[HSE06] Co3Ru3MoW (P-6m2), iron at the ruthenium position, 1 out of 9: mean density of states in a window of roughly ±0.4 eV centred on E_F = 0.451 states/eV per atom